Calculated properties

Q: What does PET-OMat-S (machine-learned potential) give for CdHf<sub>2</sub>Pt<sub>2</sub>Zn [P-1]?
A: The energy of mixing from HfPtZn and HfPtCd in the Cmcm structure is 11.60 meV/atom.